- amorphous InGaZnO4 of low density (5.53 g/cm³), O atom (bonded to 1 In and 2 Zn at 1.88 to 2.15 Å), defect-free, quenched sample 2: r2SCAN with semicore states (remark: such values missed their lab check; a learned potential made the glass) ¹⁷O NMR quadrupolar coupling parameter C_Q 1.73 MHz